First-principles data

W5MoAlNi in Pmm2 was studied in HSE03+SOC, where its V/N equals 14.9 Å^3/atom.
Within SG4, a (1 1 0)-oriented surface of Pd<sub>2</sub>Au<sub>8</sub>Ag in C2/m (7.8 Å thick film) (remark: doubtful: it includes the strain energy of another functional's geometry) is found to have a surface energy of 1.46 J/m².
Within DFT-LDA, a (0 1 0)-oriented surface of SnBiSe<sub>3</sub> in P2<sub>1</sub>/m (6.0 Å thick film) (remark: doubtful: it includes the strain energy of another functional's geometry) is found to have a surface energy of 0.52 J/m².
Sc<sub>2</sub>HfIr<sub>9</sub> in P4/mmm was studied in vdW-DF2, where its mean density of states in a window of roughly ±0.4 eV centred on E<sub>F</sub> equals 0.872 states/eV per atom.
Within r2SCAN+SOC, a (1 1 0)-oriented surface of LaSc<sub>5</sub>Rh<sub>4</sub> in P4/mmm (9.1 Å thick film) is found to have a mean density of states in a window of roughly ±0.2 eV centred on E<sub>F</sub> of 0.764 states/eV per atom.
Within OFR2, Zr substituting for Pt in L12 TiPt3 in Pm-3m (16.7% Zr) is found to have a mean density of states in a window of roughly ±0.4 eV centred on E<sub>F</sub> of 0.748 states/eV per atom.
A (1 0 0)-oriented surface of Sc<sub>4</sub>AsS<sub>3</sub> in I4/mmm (10.4 Å thick film) was studied in r2SCAN+D3(BJ)-ATM, where its vacuum work function equals 2.96 eV.
Within HSE06 hybrid DFT, Sc2SbSe in P-6m2 is found to have a calculated VBM–CBM gap of 0.00 eV.
A (1 0 0)-oriented surface of YFe<sub>4</sub>Si<sub>2</sub> in P4<sub>2</sub>/mnm (3.5 Å thick film) was studied in HISS, where its mean density of states in a window of roughly ±0.2 eV centred on E<sub>F</sub> equals 0.259 states/eV per atom and its maximum site-projected spin moment equals 3.092 μB.
A (1 1 0)-oriented surface of MgSc<sub>3</sub>In<sub>2</sub> in P4/mmm (5.0 Å thick film) was studied in GGA-PBEsol, where its vacuum work function equals 4.03 eV.
Within HSE06+D3(BJ), Al5GaTe6 in Cm is found to have a V/N of 29.4 Å^3/atom.
Neutral antisite scandium on the zirconium sublattice in Sc<sub>2</sub>ZrZn in P4/mmm (32-atom host supercell, chemical potentials taken from the elemental phases) was studied in GGA-PBEsol, where its E<sub>form</sub> equals 0.12 eV.